Calculated properties

Compound, Symmetry, Method, "Sommerfeld coefficient γ, with spin-orbit coupling [mJ/(mol K²)]"
NbPo3, "Cmcm, orthorhombic", "PBEsol with the coupling to phonons, with spin-orbit coupling", 6.67